Calculated properties

At the r2SCAN meta-GGA level, MoYGe in P4/nmm, #129 shows an energy of formation of -0.55 eV/atom.

According to r2SCAN meta-GGA, LaYS in P4/nmm has an energy of formation of -1.48 eV/atom.

At the rev-vdW-DF2 level, Ga2AsSeBr in Pmn21 shows an energy of formation of -0.55 eV/atom.

According to r2SCAN+rVV10, rubidium carbodiimide in C2/m, #12 has an energy of formation of -0.60 eV/atom.

At the r2SCAN meta-GGA level, SrP in P6̄2m, #189 shows an energy of formation of -1.25 eV/atom.

According to r2SCAN+rVV10, Ti₂O₃(OH)₂·2H₂O in P2₁/m, #11 has an energy of formation of -1.96 eV/atom.

At the r2SCAN+rVV10 level, bismuth tantalate in P2/c, #13 shows an energy of formation of -2.45 eV/atom.

According to r2SCAN meta-GGA, Cd₂Rb in Fd3̄m, #227 has an energy of formation of -0.03 eV/atom.

At the r2SCAN+rVV10 level, Al₂Zn₃Te₆ in R3, #146 shows an energy of formation of -0.53 eV/atom.

According to r2SCAN+U, NiCdO₂ in R3̄m, #166 has an energy of formation of -1.21 eV/atom.

According to rev-vdW-DF2, Ra₂SbTe₂F₃ in Aem2, #39 has an energy of formation of -2.42 eV/atom.

At the r2SCAN meta-GGA level, Sn₂NaAs₂ in R3̄m, #166 shows an energy of formation of -0.31 eV/atom.